Calculated properties

Compound & Case & Theory & Remark & Change in apparent activation energy relative to the clean surface, both measured from the gas phase [eV] \\
\hline
elementary step HCHO* → HCO* + H* on Rh(111) precovered with 1.9 cyclopentadienyl groups per nm² & 1.57 nm² cell & rev-vdW-DF2 & this method missed its lab check on clean surfaces' barriers; the clean surface's cell may differ in width & -0.04 \\
splitting of surface-bound SiH$_{3}$CH$_{3}$ into surface-bound SiH$_{2}$CH$_{3}$ and one hydrogen adatom on the Si termination of C54-TiSi$_{2}$(111) precovered with C$_{6}$H$_{6}$ at an areal density of 1.7 nm⁻² & 1.82 nm² cell & optB88-vdW//rev-vdW-DF2 & the same calculation in rev-vdW-DF2 missed its lab check on clean surfaces' barriers; it binds differently on the clean surface; the clean surface's cell may differ in width; the clean surface's value is doubtful & -0.08 \\
elementary step CH$_{3}$CH(CH$_{3}$)OH* → CH$_{3}$CH(CH$_{3}$)O* + H* on the Ru(0001) surface precovered by 3.1 Me-amd nm⁻² & 1.59 nm² cell, Me-amd: N,N'-dimethylacetamidinate & rev-vdW-DF2 & this method missed its lab check on clean surfaces' barriers; it binds differently on the clean surface; the clean surface's cell may differ in width & 0.55 \\
surface reaction HCOOH(ads) → HCO(ads) + OH(ads) on C$_{6}$H$_{6}$-covered Mo(110) (1.7 C$_{6}$H$_{6}$ per nm²) & 1.75 nm² cell & r²SCAN+rVV10//rev-vdW-DF2 & the same calculation in rev-vdW-DF2 missed its lab check on clean surfaces' barriers; the clean surface's cell may differ in width & -0.09 \\
elementary step Ir(acac)3* → Ir(acac)2* + acac* on Ir(211) with 5.5 NH nm⁻² preadsorbed & 1.82 nm² cell, acac: acetylacetonate & RPBE//rev-vdW-DF2 & the layer rearranges into a higher form than its reference, and a lower one may exist; the search may have missed a lower arrangement of the layer; DFT didn't follow the whole path; the clean surface's value is doubtful; it binds differently on the clean surface & 2.95 \\
reaction Al(CH3)2Cl* → Al(CH3)Cl* + CH3* on Al-terminated RuAl(100) precovered with 2.5 (EtCp) per nm² & 1.61 nm² cell & RPBE//rev-vdW-DF2 & the barrier may be too high, as the path starts above the reactants' lowest state; the saddle has no imaginary mode on a rigid slab; the layer rearranges into a higher form than its reference, and a lower one may exist; the search may have missed a lower arrangement of the layer; the clean surface's cell may differ in width & 2.23 \\
decomposition of Co(CH$_{2}$CHCH$_{2}$)(CO)$_{3}$* to Co(CH$_{2}$CHCH)(CO)$_{3}$* + H* on the Co/Si termination of CoSi(100) in the presence of preadsorbed cobalt (20.5 atoms/nm²) & 1.56 nm² cell & RPBE//rev-vdW-DF2 & may include the slab's own magnetism; the clean surface was searched harder than the layer; DFT didn't follow the whole path; the clean surface's value is doubtful; it binds differently on the clean surface & -0.54 \\
AlH(CH$_{3}$)$_{2}$* → Al(CH$_{3}$)$_{2}$* + H* on Al-terminated θ-CuAl$_{2}$(001) with 6.8 I/nm² preadsorbed & 1.46 nm² cell & optB88-vdW//rev-vdW-DF2 & the same calculation in rev-vdW-DF2 missed its lab check on clean surfaces' barriers; the surface itself rearranges; the layer rearranges into a higher form than its reference, and a lower one may exist; it binds differently on the clean surface & 0.69 \\
fragmentation of surface-bound SiH$_{3}$CH$_{3}$ into CH$_{3}$ and SiH$_{3}$ adsorbates on Si-terminated TaSi$_{2}$(10$\bar{1}$2) after preadsorption of 17.7 × 10¹⁴ Ta atoms/cm² & 1.53 nm² cell & RPBE//rev-vdW-DF2 & the layer has a lower arrangement that the search missed; the barrier may be too high, as the path starts above the reactants' lowest state; the clean surface's value is doubtful & -2.51 \\